Calculated properties

Within transition-state theory on r2SCAN+rVV10 (no better than guessing on published processes), the initial uptake of (cyclopentadienyl)trimethoxohafnium with no inhibitor on W native oxide (a-WO₃ model, OH coverage 4.1 nm⁻²) versus a-SiO₂ (OH coverage 4.1 nm⁻²) (10 Pa precursor partial pressure) (remark: this method missed its lab check on sticking probabilities; first steps on ideal surfaces, not a film's selectivity; one patch of a glass that a learned potential made; the slab has a lower form; this approach missed its lab check on selectivity; uptake on oxidised W may be too high) is found to have a log10 of the uptake rate on oxidised W over that on SiO₂ at 150 °C of 0.0, a log10 of the uptake rate on oxidised W over that on SiO₂ at 250 °C of 0.0 and a log10 of the uptake rate on oxidised W over that on SiO₂ at 350 °C of 0.6.